Computed values

Within r2SCAN, tetragonal ordered InSb₀.₇₅P₀.₂₅ [#121] (carriers: holes, per-atom: 0.05) is found to have a superconducting temperature with 0.05 holes per atom in r2SCAN of 0.0 K, a superconducting temperature by anisotropic theory with 0.05 holes per atom in r2SCAN of 0.0 K, an electron-phonon coupling λ with 0.05 holes per atom in r2SCAN of 0.226 and a logarithmic mean energy of the phonons that couple with 0.05 holes per atom in r2SCAN of 10.2 meV.

Within r2SCAN, Ag2HgSiTe4 [I-42m] (carriers: holes, per-atom: 0.05) is found to have a superconducting temperature with 0.05 holes per atom in r2SCAN of 0.0 K, a superconducting temperature by anisotropic theory with 0.05 holes per atom in r2SCAN of 0.0 K, an electron-phonon coupling λ with 0.05 holes per atom in r2SCAN of 0.307 and a logarithmic mean energy of the phonons that couple with 0.05 holes per atom in r2SCAN of 6.3 meV.